In experiments on In2Te5 (phase not stated), the formation enthalpy is -175.3 kJ/mol (298.15 K). At the r2SCAN level, diindium pentatelluride (Cmc2_1) (remark: doubtful: it includes the strain energy of another functional's geometry) shows a formation energy from the elements of -0.31 eV per atom.
At the optB88-vdW level, Ti4C2TeSe3 (Amm2) shows a formation energy from the elements of -0.72 eV per atom.
At the r2SCAN+D4 level, Cd3Br4Cl2 (P-1) (remark: doubtful: it includes the strain energy of another functional's geometry) shows a formation energy from the elements of -1.28 eV per atom.
At the r2SCAN level, In2BAlN4 (I-4) shows a formation energy from the elements of -0.57 eV per atom.
At the r2SCAN level, AgCu2Sn (Pmn2_1) (remark: doubtful: it includes the strain energy of another functional's geometry) shows a formation energy from the elements of 0.10 eV per atom.
According to PET-OMat-S+D3(BJ) (machine-learned potential), CdHg3SeTe3 (Cm) has a formation energy from the elements of -0.17 eV per atom.
At the PBE+D3(BJ) level, Sb2SeTe2 (R-3m) shows a formation energy from the elements of -0.16 eV per atom.
At the PBE+D3(BJ) level, Ge2WCrTe6 (R3) shows a formation energy from the elements of 0.01 eV per atom.
According to PET-OMat-S+D3(BJ) (machine-learned potential), α-hafnium nitride chloride has a formation energy from the elements of -2.07 eV per atom.
At the PBE level, AlScO3 (C2/m) shows a formation energy from the elements of -3.19 eV per atom.
According to PBE, InGa2PAs2 (I-4m2) (remark: doubtful: it includes the strain energy of another functional's geometry) has a formation energy from the elements of -0.30 eV per atom.
According to MACE-MPA-0 (machine-learned potential), Ge4Te3Se (R3m) has a formation energy from the elements of -0.14 eV per atom.